{"formula": "Zn₃Ti₂Hf", "sg": "P4/mmm, No. 123", "xc": "DFT-r2SCAN", "elastic stiffness coefficient c44 [GPa]": 98.85, "Hill-averaged Poisson ratio": 0.311}
{"formula": "AlGa₄BAs₆", "sg": "P3m1, No. 156", "xc": "PET-OMat-S (machine-learned potential)", "B0 [GPa]": 67}
{"formula": "W₂MoC", "sg": "Cmcm, No. 63", "xc": "SCAN", "remark": "doubtful: it includes the strain energy of another functional's geometry", "E_f [eV/atom]": 0.2}
{"formula": "strontium copper oxychloride (Sr₂CuO₂Cl₂)", "sg": "I4/mmm, No. 139", "xc": "MACE-MPA-0 (machine-learned potential)", "E_f [eV/atom]": -2.2}
{"formula": "SnNiCa", "sg": "P4/nmm, No. 129", "case": "+2% uniaxial deformation along [001], cell otherwise fixed", "xc": "DFT-r2SCAN", "N(E) within ~0.2 eV of EF [states/eV per atom]": 0.707, "strain energy [meV/atom]": 2.199, "uniaxial stress (tension positive) [GPa]": 1.705}
{"formula": "Pt₈Nb₃Zr", "sg": "Immm, No. 71", "xc": "SevenNet-l3i5 (machine-learned potential)", "atomic volume [Å³ per atom]": 17}
{"formula": "TaVPt2Se8", "sg": "P-1", "xc": "optB88-vdW", "magnetic moment per atom [Bohr magnetons per atom]": 0.2}
{"formula": "GaIn₂Mg₃Ba₃", "sg": "P6̄2m, No. 189", "case": "+3% (112̄0) biaxial strain", "xc": "HSE03", "atomic volume [Å³ per atom]": 34}
{"formula": "GeTiO₃", "sg": "P4mm, No. 99", "xc": "SCAN", "hole effective mass (harmonic mean over directions) [mₑ]": 0.649}
{"formula": "KPH", "sg": "P1, No. 1", "case": "-3% [100] uniaxial strain", "xc": "evGW0@r²SCAN", "theoretical bandgap [eV]": 3.7}
{"formula": "InLa₃Ba₃O₉", "sg": "R3, No. 146", "xc": "HSE12", "theoretical bandgap [eV]": 4.6}
{"formula": "HgFe₄Mn₃O₁₂", "sg": "C2/m, No. 12", "xc": "DFT-r2SCAN", "magnetic moment per atom [Bohr magnetons per atom]": 0.2}